{"formula": "MFM capacitor at 0 V (ferroelectric: Pca21 Hf0.5Zr0.5O2 (111), both electrodes: Pt (111))", "case": "6 cation planes thick, ordered alloy, fcc Pt strained to fit the film, abrupt single-domain model, polarization counted from cubic fluorite, with 1/2 O removed for each outermost cation at its top interface, polarized away from the top interface", "xc": "r2SCAN+rVV10", "remark": "not checked against measurements", "normal component of the zero-field polarization for the geometry of the film's central layers, measured from centrosymmetric cubic fluorite [μC cm⁻²]": 33.2, "electric displacement at the centre of the film [μC cm⁻²]": 33.9, "perpendicular strain ε⊥ at the centre of the film, measured from bulk with the same in-plane lattice [%]": -0.1, "bulk value of the average out-of-plane cation–anion polar shift [Å]": 0.17}
{"formula": "short-circuited Pt(001)/BaTiO3(001)/Pt(001) capacitor with a tetragonal P4mm film", "case": "17 cation planes, TiO2 termination, platinum (fcc) strained to fit the film, abrupt single-domain model, niobium replacing every outermost cation at the top interface, polarization pointing to the top", "xc": "r2SCAN+rVV10", "remark": "not checked against measurements", "out-of-plane polarization of the mid-film structure, evaluated at zero field [μC cm⁻²]": 36.5, "electric displacement at the centre of the film [μC cm⁻²]": 37.0, "perpendicular strain ε⊥ at the centre of the film, measured from bulk with the same in-plane lattice [%]": 0.2, "bulk value of the average out-of-plane cation–anion polar shift [Å]": 0.14}